Calculated properties

compound	symmetry	functional	result
RaGdF$_{5}$	C2/c	DFT (r2SCAN)	d$_{NN}$(Gd–F) 2.28 Å; d$_{NN}$(Ra–F) 2.76 Å
Ta5Sb	Cmmm	DFT (r2SCAN)	smallest tantalum–tantalum separation d$_{min}$ 2.83 Å; d$_{NN}$(Ta–Sb) 2.90 Å
SrAu10Ga2	Fmmm	DFT (r2SCAN)	d$_{NN}$(Au–Ga) 2.71 Å; smallest gold–gold separation d$_{min}$ 2.76 Å; d$_{NN}$(Sr–Au) 3.19 Å
Mg3Rh4Sn	R-3m	DFT (r2SCAN)	d$_{NN}$(Mg–Rh) 2.66 Å; d$_{NN}$(Rh–Sn) 2.67 Å